DFT results

With r2SCAN, we obtain for Pd4CoSc5 [P4/mmm] a 3d orbital population per Sc atom (occupied states) of 1.8, a Sc 3d-band center vs. EF (occupied states) of -2.29 eV, a 3d orbital population per Co atom (occupied states) of 7.9, a Co 3d-band center vs. EF (occupied states) of -2.03 eV, a 4d orbital population per Pd atom (occupied states) of 9.3 and a Pd 4d-band center vs. EF (occupied states) of -3.69 eV.

Calculations on Fe4YGe2 [P42/mnm] with r2SCAN yield a 4d orbital population per Y atom (occupied states) of 2.3, an Y 4d-band center vs. EF (occupied states) of -2.39 eV, a 3d orbital population per Fe atom (occupied states) of 6.7, a Fe 3d-band center vs. EF (occupied states) of -2.70 eV, a 4s orbital population per Ge atom (occupied states) of 1.4 and a Ge 4s-band center vs. EF (occupied states) of -9.43 eV.

Calculations on C6H2Cl4 [P21/c] with r2SCAN+rVV10 yield a 2p orbital population per C atom (occupied states) of 2.9, a 1s orbital population per H atom (occupied states) of 0.7, a barycentre of the filled part of the H 1s band referenced to the valence band edge Ev of -5.68 eV, a 3p orbital population per Cl atom (occupied states) of 5.1 and a barycentre of the filled part of the Cl 3p band referenced to the valence band edge Ev of -3.10 eV.

With r2SCAN, we obtain for Rh2Ni2Zr2HfAs4 [Pm] a 5d orbital population per Hf atom (occupied states) of 3.0, a Hf 5d-band center vs. EF (occupied states) of -3.00 eV, a 4d orbital population per Zr atom (occupied states) of 3.1, a Zr 4d-band center vs. EF (occupied states) of -2.74 eV, a 3d orbital population per Ni atom (occupied states) of 8.9 and a Ni 3d-band center vs. EF (occupied states) of -2.16 eV.

With r2SCAN+U, we obtain for TaTi4Ba5O15 [Cmmm] a 5p orbital population per Ba atom (occupied states) of 5.9, a Ba 5p-band center vs. EF (occupied states) of -12.99 eV, a 3d orbital population per Ti atom (occupied states) of 2.0, a Ti 3d-band center vs. EF (occupied states) of -5.25 eV, a 5d orbital population per Ta atom (occupied states) of 2.3 and a Ta 5d-band center vs. EF (occupied states) of -6.52 eV.

With r2SCAN, we obtain for Co4NiPt3 [Immm] a 3d orbital population per Co atom (occupied states) of 7.7, a Co 3d-band center vs. EF (occupied states) of -2.83 eV, a 3d orbital population per Ni atom (occupied states) of 8.8, a Ni 3d-band center vs. EF (occupied states) of -2.04 eV, a 5d orbital population per Pt atom (occupied states) of 9.0 and a Pt 5d-band center vs. EF (occupied states) of -3.85 eV.

Calculations on Sc5HfAu6 [Immm] with r2SCAN yield a 3d orbital population per Sc atom (occupied states) of 1.8, a Sc 3d-band center vs. EF (occupied states) of -2.40 eV, a 5d orbital population per Hf atom (occupied states) of 3.2, a Hf 5d-band center vs. EF (occupied states) of -3.04 eV, a 5d orbital population per Au atom (occupied states) of 9.6 and an Au 5d-band center vs. EF (occupied states) of -5.29 eV.

Calculations on Rb2Bi2Se3O9F2 [Cm] with r2SCAN yield a 4p orbital population per Se atom (occupied states) of 2.1, a barycentre of the filled part of the Se 4p band referenced to the valence band edge Ev of -4.81 eV, a 2p orbital population per O atom (occupied states) of 4.9, a barycentre of the filled part of the O 2p band referenced to the valence band edge Ev of -2.64 eV, a 2p orbital population per F atom (occupied states) of 5.7 and a barycentre of the filled part of the F 2p band referenced to the valence band edge Ev of -3.61 eV.

Calculations on Al4ZnTi4 [I4/mmm] with r2SCAN yield a 3d orbital population per Ti atom (occupied states) of 3.0, a Ti 3d-band center vs. EF (occupied states) of -1.37 eV, a 3d orbital population per Zn atom (occupied states) of 9.9, a Zn 3d-band center vs. EF (occupied states) of -7.60 eV, a 3p orbital population per Al atom (occupied states) of 2.5 and an Al 3p-band center vs. EF (occupied states) of -3.30 eV.

With r2SCAN+rVV10, we obtain for C12H14MgN4O10 [P-1] a 1s orbital population per H atom (occupied states) of 0.5 and a barycentre of the filled part of the H 1s band referenced to the valence band edge Ev of -5.74 eV.

Calculations on AgNaRb2Cl5 [Cmc21] with r2SCAN+rVV10 yield a 4p orbital population per Rb atom (occupied states) of 6.0, a barycentre of the filled part of the Rb 4p band referenced to the valence band edge Ev of -8.95 eV, a 4d orbital population per Ag atom (occupied states) of 9.5, a barycentre of the filled part of the Ag 4d band referenced to the valence band edge Ev of -3.00 eV, a 3p orbital population per Cl atom (occupied states) of 5.7 and a barycentre of the filled part of the Cl 3p band referenced to the valence band edge Ev of -1.66 eV.

With r2SCAN, we obtain for Y5Sc [Cm] a 4d orbital population per Y atom (occupied states) of 2.1, an Y 4d-band center vs. EF (occupied states) of -1.00 eV, a 3d orbital population per Sc atom (occupied states) of 1.7 and a Sc 3d-band center vs. EF (occupied states) of -0.83 eV.

With r2SCAN, we obtain for Ca2MgPd4Sn3 [P-4m2] a 4d orbital population per Pd atom (occupied states) of 9.5, a Pd 4d-band center vs. EF (occupied states) of -3.30 eV, a 5s orbital population per Sn atom (occupied states) of 1.5, a Sn 5s-band center vs. EF (occupied states) of -7.68 eV, a 5p orbital population per Sn atom (occupied states) of 3.2 and a Sn 5p-band center vs. EF (occupied states) of -2.81 eV.

With r2SCAN+U+rVV10, we obtain for CuSiF6·4H2O [P21/c] a 2p orbital population per O atom (occupied states) of 5.0, a barycentre of the filled part of the O 2p band referenced to the valence band edge Ev of -3.97 eV, a 2p orbital population per F atom (occupied states) of 5.7 and a barycentre of the filled part of the F 2p band referenced to the valence band edge Ev of -2.91 eV.

With r2SCAN, we obtain for CaWB3 [P21/m] a 5d orbital population per W atom (occupied states) of 4.9, a W 5d-band center vs. EF (occupied states) of -3.42 eV, a 2p orbital population per B atom (occupied states) of 2.6 and a B 2p-band center vs. EF (occupied states) of -4.64 eV.

Calculations on SrTlO2Cl [P21/m] with r2SCAN yield a 6s orbital population per Tl atom (occupied states) of 0.9, a barycentre of the filled part of the Tl 6s band referenced to the valence band edge Ev of -4.75 eV, a 6p orbital population per Tl atom (occupied states) of 0.7, a barycentre of the filled part of the Tl 6p band referenced to the valence band edge Ev of -2.27 eV, a 3p orbital population per Cl atom (occupied states) of 5.7 and a barycentre of the filled part of the Cl 3p band referenced to the valence band edge Ev of -1.90 eV.

With r2SCAN+rVV10, we obtain for In2CaCl6 [C2/c] a 5s orbital population per In atom (occupied states) of 1.0, a barycentre of the filled part of the In 5s band referenced to the valence band edge Ev of -4.45 eV, a 5p orbital population per In atom (occupied states) of 1.4, a 3p orbital population per Cl atom (occupied states) of 5.5 and a barycentre of the filled part of the Cl 3p band referenced to the valence band edge Ev of -1.73 eV.

With r2SCAN, we obtain for Sn2Au3Pd2 [C2/m] a 4d orbital population per Pd atom (occupied states) of 9.4, a Pd 4d-band center vs. EF (occupied states) of -2.88 eV, a 5d orbital population per Au atom (occupied states) of 9.7, an Au 5d-band center vs. EF (occupied states) of -4.81 eV, a 5s orbital population per Sn atom (occupied states) of 1.5 and a Sn 5s-band center vs. EF (occupied states) of -7.60 eV.

With r2SCAN+rVV10, we obtain for Ba3SrBi2S [Immm] a 3p orbital population per S atom (occupied states) of 5.5 and a barycentre of the filled part of the S 3p band referenced to the valence band edge Ev of -3.43 eV.

Calculations on MnCaRb2Br6 [R-3] with r2SCAN+U+rVV10 yield a 4p orbital population per Rb atom (occupied states) of 6.0, a barycentre of the filled part of the Rb 4p band referenced to the valence band edge Ev of -9.28 eV, a 3d orbital population per Mn atom (occupied states) of 5.2, a barycentre of the filled part of the Mn 3d band referenced to the valence band edge Ev of -2.86 eV, a 4p orbital population per Br atom (occupied states) of 5.7 and a barycentre of the filled part of the Br 4p band referenced to the valence band edge Ev of -1.33 eV.

Calculations on C3H9Cl3GaSb [Pnma] with r2SCAN+rVV10 yield a 2p orbital population per C atom (occupied states) of 3.6, a barycentre of the filled part of the C 2p band referenced to the valence band edge Ev of -3.35 eV, a 1s orbital population per H atom (occupied states) of 0.7, a barycentre of the filled part of the H 1s band referenced to the valence band edge Ev of -5.25 eV, a 3p orbital population per Cl atom (occupied states) of 5.5 and a barycentre of the filled part of the Cl 3p band referenced to the valence band edge Ev of -1.39 eV.

Calculations on In5Ni3La2 [Cmc21] with r2SCAN yield a 5s orbital population per In atom (occupied states) of 1.1, an In 5s-band center vs. EF (occupied states) of -5.56 eV, a 5p orbital population per In atom (occupied states) of 2.1 and an In 5p-band center vs. EF (occupied states) of -2.67 eV.

With r2SCAN+rVV10, we obtain for BiAlBa2Sb [Pmmn] a 5p orbital population per Ba atom (occupied states) of 6.0, a Ba 5p-band center vs. EF (occupied states) of -14.17 eV, a 3p orbital population per Al atom (occupied states) of 2.3, a 6s orbital population per Bi atom (occupied states) of 1.7, a Bi 6s-band center vs. EF (occupied states) of -11.08 eV and a 6p orbital population per Bi atom (occupied states) of 4.1.

With r2SCAN, we obtain for CuBa2N2 [I4/mmm] a 5p orbital population per Ba atom (occupied states) of 5.9, a Ba 5p-band center vs. EF (occupied states) of -12.68 eV, a 3d orbital population per Cu atom (occupied states) of 9.4, a Cu 3d-band center vs. EF (occupied states) of -3.25 eV, a 2p orbital population per N atom (occupied states) of 4.5 and a N 2p-band center vs. EF (occupied states) of -1.94 eV.